DFT results

## ErFe2B2C [I4/mmm]
DFT (r2SCAN) results
remark: 4f moments left out
largest local moment: 2.26 Bohr magnetons
magnetisation μ0M: 0.00 T
absolute spin polarisation at the Fermi level: 0.00 %
energy of the lowest non-ferromagnetic order relative to the ferromagnetic state: -53 meV per magnetic atom

## CuBe₂BS₄ [I4̄]
r2SCAN+rVV10 results
calculated direct gap Eg^dir: 2.30 eV